Simulation summary

formula	symmetry	case	theory	result
Hf6Sn3SiO20	P2/c	-	MPB, on r2SCAN with the gap of HSE06	shortest wavelength at which a waveguide's dispersion is anomalous 529 nm
Y2Sc2Te2Se3S2	P-1	temperature: 600, bands: hse06, carriers: holes, doping: 19	AMSET without the carriers' screening of phonons (r2SCAN's bands fitted to HSE06's, with spin-orbit coupling)	Seebeck coefficient with 10¹⁹ holes per cm³ at 600 K by AMSET 349 μV/K
Sr3PbHf4Ge4O20	P2	-	r²SCAN	volume 14.0 Å³ per atom
Fe(IO3)3	P63	-	r2SCAN+U	shear modulus 18 GPa; Young's modulus 47 GPa
Ca2CuNi2V3O12	Iba2	-	r2SCAN+U	volume 11.8 Å³ per atom
Mg6GeO8	Fm-3m	temperature: 300	r²SCAN	lattice thermal conductivity along c at 300 K by the Boltzmann equation in r2SCAN 14.93 W/(m K); rise in the lattice thermal conductivity in r2SCAN at 300 K with one isotope of each element 2.9 %
Ba2WO4	I4/mmm	-	r²SCAN	mean absorption of a small sphere in water from 700 to 1350 nm 16.2 μm² per μm³; mean absorption of a small sphere in water from 400 to 700 nm 13.1 μm² per μm³
Ge2As2Se	Cmc21	-	r2SCAN+rVV10	energy of formation -0.08 eV per atom
In4GeAs3	I-42m	spin-orbit: if heavy	r²SCAN	phonon-limited resistivity at 300 K along the best direction in r2SCAN, with any correction for spin-orbit coupling 48.92 μΩ cm; ratio of the highest to the lowest resistivity by direction in r2SCAN, with any correction for spin-orbit coupling 1.07; phonon-limited resistivity at 77 K by Ziman's formula in r2SCAN, with any correction for spin-orbit coupling 9.12 μΩ cm; rise of the phonon-limited resistivity with temperature at 300 K in r2SCAN, with any correction for spin-orbit coupling 0.354 % per K; Drude lifetime of the electrons at 300 K 9.8 fs; plasma energy in r2SCAN 3.15 eV
ZrCuPS	Pnma	-	r²SCAN	density 4.94 g/cm³; cohesive energy 5.10 eV/atom; states at Fermi level 0.01 per eV per atom
C12H11BNF3	P1	-	r2SCAN+D4	net moment 0.00 μB per atom
TiVTc4	P4/mmm	-	PBEsol	energy of formation -0.25 eV per atom